First-principles data

Crystal; Symmetry; Case; Functional; Remark; Isotropic component of the aluminum-27 hyperfine interaction [MHz]; ²⁷Al dipolar hyperfine coupling b (A_∥ = a_iso + 2b) [MHz]
wurtzite AlN; P63mc; Be on Al's site next to Si on Al's site, charge +1, spin 1/2, about Cs symmetry, nucleus: Al with 4 N at 1.87 to 1.89 Å, 1.89 Å from the atom with the most spin; HSE06; the isotropic part lacks core polarization; -27.5; 1.20
α-Al2O3; R-3c; V_O-Ga_Al, charge -1, spin 1/2, about C1 symmetry, nucleus: Al with 5 O at 1.79 to 2.09 Å, 2.51 Å from the atom with the most spin; PBEsol on HSE06 geometries; the isotropic part lacks core polarization; 277; 13.0